{"compound": "Bi2SbS4", "space_group": "Imma, no. 74", "system": "+1% uniaxial strain along [100]", "method": "r2SCAN", "a [Å]": 7.995, "cell parameter along the b axis [Å]": 11.13, "unit-cell edge length c [Å]": 8.361, "theoretical density [g/cm^3]": 5.961, "average nearest-neighbor distance ⟨dNN⟩ [Å]": 2.804, "minimum first-shell coordination distance d_min of Bi [Å]": 2.785}
{"compound": "Rb2InBiCl6", "space_group": "R3", "method": "HSE06", "ΔEf [eV/atom]": -1.45}
{"compound": "TaLu2YO7", "space_group": "Cmcm, no. 63", "system": "+2.25% biaxial strain in the (001) plane", "method": "PBE0", "computed bandgap energy [eV]": 5.74}
{"compound": "87R-SiC", "space_group": "R3m, no. 160", "system": "+1.6% biaxial strain in the (0001) plane", "method": "GFN1-xTB (tight binding)", "computed bandgap energy [eV]": 2.21, "measured": "unstrained SiC (α, P63mc): band gap = 3.1 eV (0 K)"}
{"compound": "CuAl3", "space_group": "Pm-3m", "method": "PET-OMat-S (machine-learned potential)", "V/N [A^3/atom]": 15.0}
{"compound": "Mo11W", "space_group": "Immm, no. 71", "system": "+1.8% shear strain between [001] and [010]", "method": "r2SCAN", "N(E) within ~0.4 eV of EF [states/eV per atom]": 0.579, "strain-induced change in total energy [meV per atom]": 1.846, "tangential stress [GPa]": 2.053}
{"compound": "Bi2CuZr6", "space_group": "P-62m, no. 189", "method": "vdW-DF-cx", "V/N [A^3/atom]": 22.0}
{"compound": "Ti2WTa3C6", "space_group": "P-3m1, no. 164", "system": "-0.5% uniaxial strain along [11-20]", "method": "PBEsol", "N(E) within ~0.4 eV of EF [states/eV per atom]": 0.323, "strain-induced change in total energy [meV per atom]": 0.387, "uniaxial stress σ (positive in tension) [GPa]": -2.545}
{"compound": "CdSrBa2Te4", "space_group": "P2/m, no. 10", "method": "M06-2X", "computed bandgap energy [eV]": 3.90}
{"compound": "C8H12S4", "space_group": "P-1, no. 2", "system": "at 1.5 GPa", "method": "HSE06+D3", "longest C bond length in the first coordination shell [Å]": 1.608, "volume change [%]": -11.58}
{"compound": "Zn3Nb4", "space_group": "P6/mmm, no. 191", "method": "LDA", "remark": "doubtful", "N(E) within ~0.2 eV of EF [states/eV per atom]": 0.647}
{"compound": "GaAl4P3As2", "space_group": "Cm, no. 8", "method": "PBEsol", "V/N [A^3/atom]": 21.3}